Co₂O(AsO₄) [#15] by r2SCAN+U -> max. AM spin splitting 0.32 eV, average altermagnetic (AM) splitting of opposite-spin bands 0.063 eV, altermagnetic (AM) stabilisation energy ΔE = min(E_non-AM) − min(EAM) 23.5 meV per magnetic atom
LiMgFeF6 [Cmmm] by PET-OMat, harmonic, on a structure that the potential relaxed and DFT didn't -> lowest zone-center optical phonon frequency (MLIP, imaginary shown as negative) 66 cm-1, MLIP highest zone-center phonon frequency without the non-analytical correction 579 cm-1, lowest cell-doubling zone-boundary phonon frequency (MLIP, imaginary modes shown as negative) 51 cm-1, most negative phonon frequency (MLIP, 0 if no imaginary modes) 0 cm-1, highest phonon frequency from a machine-learned interatomic potential 586 cm-1, mean phonon frequency ⟨ω⟩ (MLIP) 291 cm-1
KRhO2 [R-3m] by PBE -> net spin moment 0.00 Bohr magnetons per atom
CaCu₂O₄ [#88] by PBE -> net spin moment 0.00 Bohr magnetons per atom
Rb₂NaFeF₆ elpasolite by PBE -> density ρ 3.76 g/cm3, E_hull (compound itself excluded from the hull) -35 meV/atom, cohesive energy 4.07 eV/atom
S3Cl [C2/m] by r2SCAN+D4 -> net spin moment 0.00 Bohr magnetons per atom
Mn₂Hf₃Ta₂O₁₃ [#12] by PBE -> enthalpy of formation -2.78 eV/atom
Mg₂PtH₄ [#139] by r2SCANh -> calculated band gap 0.00 eV